crystal  space group  system  method  remark  result
m-hafnium(IV) oxide  -  In-on-Hf substitution, charge 0, spin 1/2, about C1 symmetry, nucleus: O with 3 Hf at 2.16 to 2.25 Å and 1 In at 2.22 Å, 2.62 Å from the atom with the most spin  DD-PBE0 on HSE06 geometries  a lower, rearranged state exists  ¹⁷O hyperfine coupling (A$_{xx}$ + A$_{yy}$ + A$_{zz}$)/3 -1.03 MHz; anisotropic ¹⁷O hyperfine coupling constant b (A∥ = a + 2b) -3.91 MHz; C$_Q$(¹⁷O) -1.24 MHz; spin density integrated over the atom's Voronoi cell 0.021 electrons
tungsten at the (11-24)[1-100] symmetric tilt grain boundary in hcp ruthenium  -  one impurity atom per 0.65 nm²  RPBE  only its sign in r2SCAN was checked against measurements  effect of solute on work of separation, per solute atom, Rice-Wang (positive = cohesion-enhancing, negative = embrittling), ground-state solute site on either fracture surface -0.16 eV
AlN (wurtzite, anion-site occupancy: C 2.08%, O 2.08%)  -  Al$_{48}$CN$_{46}$O supercell, cell relaxed to zero stress, no domain walls  GGA-PBEsol  not checked against measurements  C$_{11}$ 375 GPa; C$_{12}$ 138 GPa; C$_{13}$ 104 GPa; C$_{33}$ 330 GPa; C$_{44}$ 110 GPa
loss of one H atom from adsorbed CH$_3$CH to the surface, forming CH$_3$C* and H*, on Si-terminated WSi$_2$(112) in the tetragonal phase  -  -  harmonic transition-state theory on optB88-vdW//rev-vdW-DF2  the same calculation in rev-vdW-DF2 missed its lab check on barriers  log10 of the reverse reaction rate per site in s⁻¹ at unit coverages and 300 °C 3.3
antipolar Pbca phase of HfO$_2$ with 12.5% cation-site La and 6.25% anion-site F substitution  -  cell and ions relaxed to zero stress, single Hf$_{28}$La$_4$O$_{60}$F$_4$ SQS cell  DFT-LDA  not checked against measurements  energy relative to the polar o-phase (Pca2_1) -7.2 meV per formula unit
m-ZrO$_2$ (010) slab in vacuum (P21/c, 6 cation layers)  -  after adsorption of 2 H$_2$O per 27 Å² on each of the two surfaces  PBEsol on r²SCAN+rVV10 geometries  the same calculation in r2SCAN+rVV10 missed its lab check  γ$_{surf}$ (mean of both faces, relative to the crystal and free H2O at 0 K) -0.2 J m⁻²; reaction energy per H$_2$O taken up by the bare film (negative if exothermic) -1.278 eV
the gas-phase dissociation Al(iPr)2⁻ → Al(iPr) + iPr⁻  -  -  ωB97M-V//ωB97X-D3(BJ)  not checked against measurements  dissociation energy D_0 2.75 eV
clean CoSi$_2$(111) with the surface stacking sequence Si/Co/Si  -  Si atom (bonded to 2 H, and to Co and Si of the surface) of intact adsorbed SiH2, θ = 0.91 nm⁻²  RPBE ΔSCF on r²SCAN+rVV10 geometries  its lab check passed, but had no case like this  E$_B$(Si 2p3/2) (E$_F$ = 0, calibrated to one experimental line) 99.32 eV; Si 2p3/2 binding energy shift relative to the substrate peak -0.18 eV
hydrolytic Si–N scission by the acid H₃O⁺(aq) in a Si(NH₂)₃-NHSi(OH)₃ cluster representing silicon nitride  -  associative pathway, 3 additional explicit waters, etchant concentration 1 mol/L  ωB97M-V/SMD//B3LYP-D4  this method missed its lab check  product complex (PC) electronic energy relative to infinitely separated reactants -225.5 kJ/mol
otherwise uncovered (10-10) surface of GaN  -  reaction CH3* + H* → CH2* + H2(g) (elimination from an adsorbed fragment; the group's H leaves with the other site's H) at two bonded surface atoms (Ga-CH3 and N-H), 1.32 nm² supercell  rev-vdW-DF2//r²SCAN+rVV10  not checked against measurements  energy barrier 4.24 eV
aqueous equilibrium [SiO2(C2H3O2)(OH)]²⁻ + C2H4O2 + H2O ⇌ [Si(C2H3O2)2(OH)4]²⁻  -  ligand, in any protonation state: acetate  r²SCAN-D4/SMD//B3LYP-D4 with 12 explicit outer waters  not checked against measurements, and ωB97M-V/SMD's mean absolute error on binding constants is 1.8 log units  log K value for the reaction at 25 °C -4.3
orthorhombic TiSi$_2$ (titanium disilicide)  Fddd, #70  Pt hopping between interstitial positions, c > b > a  r2SCAN meta-GGA  -  Bader charge of Pt in the lowest-energy configuration -2.92 e; magnetic moment of the platinum atom in the minimum-energy configuration 0.0 μ_B; defect-induced volume change upon relaxation, lowest-energy state 27.8 Å^3; shortest Pt-Si distance in the lowest-energy state 2.23 Å; shortest Pt-Ti distance in the lowest-energy state 2.64 Å
amorphous In-Ga oxide (In:Ga = 1:1)  -  O atom (bonded to 4 In; 3.99 Å from the defect) at interstitial H (charge -1; as H on metal; nearest metals In at 1.9 Å, In at 2.3 Å, In at 2.7 Å, In at 3.2 Å and Ga at 3.4 Å)  LAK on r²SCAN geometries  such values missed their lab check; a learned potential made the glass; usually not the lowest form at this charge  electric quadrupole coupling constant C_Q of the O-17 nucleus -2.15 MHz
aqueous cleavage of the Si-O bond of Si(OH)F2-OH by OH⁻  -  explicit solvation by 3 further H2O, 1 mol dm⁻³ etchant, associative mechanism as an alternative to the lowest route found  ωB97M-V/C-PCM//B3LYP-D4  this method missed its lab check  overall free-energy barrier ΔG‡ (25 °C, largest climb from the reactants or any earlier minimum) 73.0 kJ/mol
a-InGaZnO$_4$ at a low density of 5.53 g/cm³  -  In atom (bonded to 6 O; 3.86 Å from the defect) at interstitial H (charge +1; as a hydroxyl; nearest metals Ga at 2.4 Å, Ga at 2.5 Å, In at 2.7 Å, Ga at 2.8 Å and In at 3.5 Å)  r2SCAN meta-GGA  not checked against measurements; a learned potential made the glass; without the cell's charged background, about 0.2 eV higher per unit of positive charge; with the core hole its sign may differ  initial-state ΔBE(In 1s) vs. the In mean in the defect-free film 0.22 eV; In 1s binding energy shift without final-state effects, relative to the same atom in the absence of the defect 0.08 eV
cubic ZrN (zirconium(III) nitride)  Fm-3m, #225  randomly placed C atoms on N sites, 5.8 defects per 100 lattice sites, i.e. 12% of the N sublattice  GGA-PBEsol  -  root-mean-square displacement of atoms from their ideal lattice positions 0.02 Å; largest principal strain against the perfect crystal at equal volume (in any cell, uncertain by up to 2 points) 0.2 %